DFT results

According to WC, rhombohedral Cd2Fe3Si (R-3m) (+1.6% isotropic strain within the (0001) plane) has a net moment of 1.0 μB/atom. At the PBEsol level, tetragonal Ca2La4Pd3Pt3 (I4/mmm) shows an energy of formation of -0.8 eV/atom.